formula & space group & theory & result \\
\hline
Sc(SeH)Se & Pmn2$_{1}$ & HSE06 hybrid DFT & calculated E$_{gap}$ 1.61 eV \\
TiMo$_{2}$Si$_{6}$ & C222 & r2SCAN meta-GGA & plasma frequency ω$_{p}$ 2.09 eV; √⟨v_F²⟩ 2.58 ×10⁵ m/s; ρ$_{0}$ × λ 33.9 ×10⁻¹⁶ Ω m²; lowest plasma frequency ω$_{p}$ 1.73 eV; ħω_p (max) 2.48 eV; ρλ along the most favorable axis 28.6 ×10⁻¹⁶ Ω m² \\